First-principles data

At the DD-PBE0 on HSE06 geometries level, a vacancy–oxygen defect pair (VC–OC) in 4H-silicon carbide (4H polytype, charge +1, spin 1/2, on the hexagonal site of C and the quasi-cubic site of C, about Cs symmetry, nucleus: C with 4 Si at 1.87 to 2.03 Å, 3.42 Å from the atom with the most spin, mean of 2 alike) shows an A_iso(¹³C) of 33.8 MHz, a dipolar ¹³C hyperfine coupling constant T (A∥ = a_iso + 2T) of 5.09 MHz and a N↑ − N↓ in the atom's Voronoi cell of 0.052 electrons.